DFT results

1. 2H-molybdenum(IV) sulfide (space group P6₃/mmc), C-Re pair (C_{S}–Re_{Mo}), 2H polytype, at the measured lattice, charge -1, Cs symmetry, local vibrational mode: the 2nd highest of 3: r2SCAN isotope shift of the harmonic wavenumber (¹³C in place of ¹²C at the defect's C) -22.2 cm-1
2. zinc(II) oxide, Li-Li pair (Li_{Zn}–Liᵢ), charge 0, Cs symmetry, local vibrational mode: the 8th highest of 8, in a phonon gap: r2SCAN (remark: its lab check passed, but had no case like this; the structure may be metastable in r2SCAN) isotope shift of the harmonic wavenumber (⁶Li in place of ⁷Li at both of the defect's Li) 5.6 cm-1
3. hexagonal La2O3 (space group P-3m1), interstitial H next to interstitial H, charge 0, C2h symmetry, local vibrational mode: the highest of 4, mainly a stretch of H-H: r2SCAN isotope shift of the harmonic wavenumber (D in place of H at both of the defect's H) -1236.6 cm-1, harmonic H/D wavenumber ratio (D in place of H at both of the defect's H) 1.414
4. 4H-SiC (space group P63mc), Cl on C's site next to P on Si's site, 4H polytype, charge +1, Cs symmetry, local vibrational mode: the 2nd highest of 3, mostly of atoms other than the defect's P, in a phonon gap: r2SCAN (remark: its lab check passed, but had no case like this) isotope shift of the harmonic wavenumber (¹³C in place of ¹²C at a C 1.81 Å from the defect's P) -17.3 cm-1